Simulation summary

At the RPA@r²SCAN level, SrNi$_{2}$Pb$_{2}$ (I4/mmm, tetragonal) shows a formation energy from the elements of -0.2 eV/atom.
According to HSE06, Cu2SnS2Te (Imm2) has a volume per atom of 23 Å^3/atom.
According to MACE-MPA-0 (machine-learned potential), ScAg5As (P4/mmm) has a formation energy from the elements of 0.0 eV/atom.
At the MS-PBEl level, BaZnIn (P6$_{3}$/mmc, hexagonal) (remark: doubtful: it includes the strain energy of another functional's geometry) shows a total-energy difference E − E_C2/m of 20.77 meV per atom.
According to SevenNet-l3i5 (machine-learned potential), BaGa$_{2}$Al$_{2}$O$_{7}$ (R32, rhombohedral) has a lowest Γ-point phonon frequency excluding acoustic modes (imaginary reported as negative) of -82.88 1/cm.
According to PBEsol, SrCa2Sn4 (Immm) has a lowest Γ-point phonon frequency excluding acoustic modes (imaginary reported as negative) of 30.14 1/cm.
At the PBEsol level, HfPd$_{4}$Al$_{3}$ (R$\bar{3}$m, rhombohedral) (ε$_{biax}$ = -2% in the (0001) plane) shows a near-Fermi-level density of states (DOS, window half-width ≈ 0.2 eV) of 0.516 states/eV per atom, a strain energy per atom of 7.950 meV per atom and a mean in-plane stress (negative in compression) of -3.998 GPa.
At the MACE-MPA-0 (machine-learned potential) level, TaV2Nb2Si10 (I4/mmm) shows a lowest Γ-point phonon frequency excluding acoustic modes (imaginary reported as negative) of 67.09 1/cm.
At the r²SCAN level, C7H5N3O6 (P-1) (remark: doubtful) shows a directional harmonic mean hole mass ⟨1/m$_{h}$*⟩⁻¹ of 5.108 m_e.
At the TM level, Fe3Ir5CoNi (Pm) shows a calculated band-gap energy of 0.0 eV.
At the PBEsol level, Mg$_{2}$SiO$_{4}$ (I$\bar{4}$2d, tetragonal) shows a m$_{e}$* of 0.40 m_e.
At the N12 level, Mg$_{2}$AgAu$_{3}$Zn$_{10}$ (Cm, monoclinic) (remark: doubtful: it includes the strain energy of another functional's geometry) shows a formation energy from the elements of -0.1 eV/atom.
At the r²SCAN+SOC level, ZnAlSbSe (R3m, rhombohedral) shows a formation energy from the elements of -0.5 eV/atom.
According to PBEsol+SOC, Au$_{2}$AgCo$_{2}$Zn$_{2}$ (C2/m, monoclinic) has a net magnetic moment μ of 0.4 μB per atom.
According to rev-vdW-DF2, CN$_{6}$O (Pnma, orthorhombic) (at a pressure of 3 GPa) has an energy at which optical absorption first reaches 10 per micrometre of 3.451 eV, a reflectance R at λ = 589 nm of 14.76 %, a refractive index at 589 nm of 2.247, an extinction coefficient at 589 nm of 0.000, a refractive index at 193 nm of 1.427 and an extinction coefficient at 193 nm of 1.714.
At the MVS level, Hf$_{6}$PtAl$_{2}$ (P$\bar{6}$2m, hexagonal) (-0.8% strain applied along the [1$\bar{1}$00] axis) shows a near-Fermi-level density of states (DOS, window half-width ≈ 0.2 eV) of 0.604 states/eV per atom.